Computed values

cubic ordered Mg₀.₇₅Hg₀.₂₅Se (P4̄3m) by HSE06 => calculated widest gap near the Fermi level 2.296 eV, calculated gap between filled and empty levels 2.296 eV